Calculated properties

| Compound | System | Method | Remark | Result |
|---|---|---|---|---|
| hydroxylated m-HfO2(-111) with terminal and bridging OH coverages of 2.3 and 2.3 nm⁻² | O atom (in H2HfO2; bonded to H and Hf, and to Hf of the surface) of the adsorbed product of the step O-H* + O-Hf(OH)3* → (O)2Hf(OH)2* + H2O (earlier: HfCl4 binds at O-H and loses Cl as HCl, then H2O replaces the grafted group's Cl with OH, releasing HCl (three times)), surface concentration Γ = 0.76 nm⁻² | PBEsol ΔSCF on r2SCAN+rVV10 geometries | its lab check passed, but had no case like this; the product may have lower forms | O 1s binding energy (referenced to the vacuum level of the adsorbate-free surface, calibrated to one measured line) 537.33 eV; XPS chemical shift of O 1s from the substrate component 1.98 eV |
| α-cristobalite SiO2(101) with 4.9 single silanols per nm² | surface O atom (bonded to H and Si, and to Hf of the adsorbate; level with the adsorbate-free surface's top heavy atom) beside the adsorbed product of the step O-Hf(NEtMe)3* + MeNH2 → O-Hf(NHMe)(NEtMe)2* + HNEtMe (earlier: Hf(NEtMe)4 binds at O-H and loses NEtMe as HNEtMe), coverage 0.61 per nm² | PBEsol ΔSCF on r2SCAN+rVV10 geometries | its lab check passed, but had no case like this; the product may have lower forms | O 1s binding energy (referenced to the vacuum level of the adsorbate-free surface, calibrated to one measured line) 538.85 eV; XPS chemical shift of O 1s from the substrate component 0.91 eV |
| hydroxyl-covered α-Al2O3(0001) bearing 5.1 bridging and 5.1 terminal OH per nm² | surface O atom (bonded to 3 Al; 2.4 Å below the surface's top heavy atom; one of 14 alike) | r2SCAN ΔSCF on r2SCAN+rVV10 geometries | - | O 1s CEBE (vs. vacuum, calibrated to one measured line) 536.26 eV; XPS chemical shift of O 1s from the substrate component -0.26 eV; initial-state O 1s chemical shift referenced to the substrate signal -0.58 eV; O 1s final-state shift vs. the substrate line 0.32 eV |